At the PBEsol level, Ag₂PtH₄ (I4/mmm, no. 139) shows a mass density of 9.408 g/cm3, a ⟨dNN⟩ of 1.852 angstrom, a cell length a of 5.095 angstrom, a lattice parameter c of 5.642 angstrom and an average distance between Ag and its 8 nearest neighbours of 2.291 angstrom. According to PBE, Ge₂SnN₄ (I-42d, no. 122) has a mass density of 5.923 g/cm3, a ⟨dNN⟩ of 1.904 angstrom, a cell length a of 7.091 angstrom, a lattice parameter c of 7.136 angstrom and an average distance between Sn and its 4 nearest neighbours of 2.053 angstrom. At the PBE level, B1 InN shows a mass density of 8.199 g/cm3, a ⟨dNN⟩ of 2.354 angstrom and an average distance between In and its 6 nearest neighbours of 2.354 angstrom. Measurements on InN (wurtzite, P63mc) find a density of 6.813 g/cm³ (300 K, X-ray density). According to PBE, geikielite (MgTiO₃) (R-3, no. 148) has a mass density of 3.803 g/cm3, a ⟨dNN⟩ of 1.911 angstrom, a cell length a of 5.092 angstrom, a lattice parameter c of 14.02 angstrom and an average distance between Mg and its 6 nearest neighbours of 2.121 angstrom. As measured, MgTiO3 (R-3) has a density of 4 g/cm³ (hexagonal, approximate) and a = 5.054, c = 13.905 Å (geikielite, powder, 298 K, after cooling from 890 C, X-ray diffraction).